We ran rev-vdW-DF2 on the (10-10) surface of La2Ir (P-3m1) (10.9 Å film) and found that its WF is 2.88 eV. When Au2Ti(101) (I4/mmm, tetragonal) (9.5 Å film) is calculated with r2SCAN, the DOS within ~0.2 eV of E_F is 0.656 states/eV per atom, the spin polarization near the Fermi level is 12.75 % and the maximum atom-resolved spin moment is 0.754 Bohr magnetons.